With PBEsol (partly with r²SCAN force constants) + T-matrix and Boltzmann transport, we obtain for a substitutional C impurity at the O site in alpha-Ga₂O₃ (q = -1, 1 unpaired spin, defect density 1e20 cm⁻³, without phonon-carrier scattering) (remark: the same calculation in r2SCAN missed its lab check on dopants that give free carriers; the defect's scattering is probably a little low; leaves out scattering by the defect's spin or reorientation; the change in the bonds probably reaches beyond the atoms calculated) a defect contribution to the mean phonon scattering rate at 1.5 THz of 0.60 ns⁻¹, a defect contribution to the mean phonon scattering rate at 2 THz of 2.2 ns⁻¹, a defect contribution to the mean phonon scattering rate at 3 THz of 46 ns⁻¹, a defect contribution to the mean phonon scattering rate at 4 THz of 53 ns⁻¹, a defect contribution to the mean phonon scattering rate at 6 THz of 30 ns⁻¹ and a defect contribution to the mean phonon scattering rate at 8 THz of 89 ns⁻¹.
Calculations on a substitutional Nb impurity at the Zn site in ZnInGaO₄ [R3m] (ordered model, q = +3, n_def = 1×10²⁰ cm⁻³, without phonon-carrier scattering) with HSE06 (partly with r²SCAN force constants) + T-matrix and Boltzmann transport (remark: the same calculation in r2SCAN missed its lab check on dopants that give free carriers; the defect's scattering is probably a little low; the real, disordered material conducts heat much less well) yield a defect contribution to the mean phonon scattering rate at 0.5 THz of 0.067 ns⁻¹ and a defect contribution to the mean phonon scattering rate at 1 THz of 1.7 ns⁻¹.